1. GaO3Ti (Pbam): r2SCAN+U volume 10.8 Å³/atom
2. CuF7SrZn (Pnma): r2SCAN meta-GGA largest atomic moment 1.20 μB, magnetisation 0.00 T, lead of parallel spins over the best other order -4 meV per magnetic atom
3. Fe4H2K2Mn7O22 (P1): r2SCAN+U largest atomic moment 3.95 μB, magnetisation 0.34 T, lead of parallel spins over the best other order -85.3 meV per magnetic atom
4. GeSn2Sr5 (P21/c): r2SCAN meta-GGA density 4.14 g/cm³, energy above competing phases 98 meV/atom, cohesive energy 3.07 eV/atom, states at Fermi level 0.10 per eV per atom
5. CrSe2 (P-3m1): r2SCAN+rVV10 largest atomic moment 2.65 μB, magnetisation 0.44 T, size of the spin polarisation at Fermi level 53 %, lead of parallel spins over the best other order 10 meV per magnetic atom
6. (0001) As2Se2Te surface (R3m): r2SCAN+D4 surface energy 0.16 J/m2
7. SmCr2Si2 (P4/mmm): r2SCAN meta-GGA (remark: 4f moments left out) net moment 0.00 μB/atom
8. WFeSi2 (Pbam): r2SCAN meta-GGA calculated band gap 0.00 eV
9. MgMnTe2 (P3m1): r2SCAN+rVV10 bulk modulus 22 GPa
10. CrNSiTh (P4/nmm): r2SCAN meta-GGA (remark: the magnetic order is undecided) net moment 0.75 μB/atom
11. CoMoN3Sr (C2/m): r2SCAN meta-GGA volume 14.8 Å³/atom
12. Nb3Ni (Pm-3n), (211) surface, no spin: r2SCAN meta-GGA surface energy 2.42 J/m2
13. (10-12) GeO6Tc2 surface (P-31m): r2SCAN meta-GGA ionization energy 6.41 eV
14. Al2S3 (R-3c): GGA-PBEsol volume 17.1 Å³/atom
15. Ge3S5 (C2/c): r2SCAN+rVV10 volume 27.8 Å³/atom
16. AgFe2NaS4 (P21): r2SCAN meta-GGA bulk modulus 51 GPa